Task: estimate the HSEsol result for a (001) surface slab of Sc6Ag5Sn (~7 Å thick ({110} of the parent cubic lattice), outermost Ag replaced by Mg).
Answer: E_vac − E_F 4.19 eV

Task: estimate the rev-vdW-DF2 result for the (11-20) surface plane of LaPt4CuGa2 (space group R-3m, No. 166) (8.5 Å slab).
Answer: E_vac − E_F 4.65 eV